## TaNb3C2N2 in P-6m2, neutral Ta vacancy, 32-atom cell
r2SCAN results
mean outward shift of the defect site's first shell of neighbours: 0.026 Å
largest shift of a host atom: 0.054 Å

## Ca6Cu2PdAu3 in Cmmm
SCAN results
density of states within about 0.4 eV of the Fermi level: 0.553 states/eV per atom

## 3R-indium monoselenide, Li atom occupying an In lattice site (LiIn) (site 1 of 2), with 25% lithium
HSE06+D3(BJ) results
computed widest gap near the Fermi level: 1.526 eV
computed gap between filled and empty levels: 1.526 eV
expt.: undoped InSe (γ, R3m): band gap = 1.25 eV (single crystal, 298 K, PL peak energy, exfoliated multilayer flake about 20 nm thick, photoluminescence)

## GaB4As5 in Cm, no. 8, Si atom occupying a Ga lattice site (SiGa), on 1 of 5 sublattice sites
LDA results
computed widest gap near the Fermi level: 0.456 eV
computed gap between filled and empty levels: 0.000 eV

## (10-11) ThCd2 surface in P6/mmm, no. 191, 8.0 Å thin film
mBEEF results
work function: 3.60 eV

## RbCrSnSe4 in Pm, no. 6, neutral Se vacancy (VSe) (site 1 of 4), pure-element reservoirs, 28-atom supercell
PBEsol results
remark: doubtful: the cells may differ in a second way, such as a distortion that only some of them made, so their differences needn't come from the stated change
formation energy: 1.29 eV

## Hf2VMo3Si3 in Amm2
r2SCAN results
density: 9.215 g/cm³
mean distance to the nearest neighbour: 2.562 Å
lattice constant a: 3.351 Å
lattice constant b: 11.99 Å
lattice constant c: 6.994 Å
mean distance from Hf to its 11 nearest neighbours: 2.864 Å

## U2Ru2Sn in P4/mbm
PBEsol results
density of states within about 0.2 eV of the Fermi level: 1.582 states/eV per atom